First-principles data

formula, space group, system, functional, electron work function [eV]
TiNbRu4Al2, R-3m, "(10-10) surface, 5.0 Å film", r²SCAN, 4.17